Simulation summary

Calculations on lithium niobite (No. 194) (+1.5% (0001) biaxial strain) with DFT (PBEsol) (remark: without LO-TO splitting) yield an ω_max(Γ) of 685 cm⁻¹.